DFT results

Task: estimate the TASK result for substitutional C on the O site near the a-SiO₂/a-InGaZnO₄ interface, model 2 (1.7 Å deep in a-SiO₂, measured from interface 1) (remark: one site in one model; shallow levels aren't counted; includes a wider rearrangement of the stack; a more oxidized form may be more stable).
Answer: stable defect charge at E_F − E_V = 0, with E_V that of a-InGaZnO₄ 4 e